Simulation summary

methyl-terminated amorphous SiO2 with residual OH (2.8 Si-CH3 and 1.4 OH per nm²), a model of SiOCH, bis(cyclopentadienyl)ruthenium adsorbed, 1.45 nm² cell; HSE06-D3(BJ)//r²SCAN+rVV10 (remark: not checked against measurements; one patch of a glass that a learned potential made; the slab may have a lower form); adsorption energy of the intact molecule, negative when bound: -0.84 eV